Computed values

rhombohedral cadmium metastannate (R32, rhombohedral), +3% biaxial strain in the (11-20) plane, other dimensions held
functional: DFT (PBE)
average of the two in-plane principal stresses (tension taken as positive): 7.612 GPa

PtBi2 (P31m), -3% biaxial strain in the (0001) plane
functional: r2SCAN meta-GGA
average of the two in-plane principal stresses (tension taken as positive): -3.428 GPa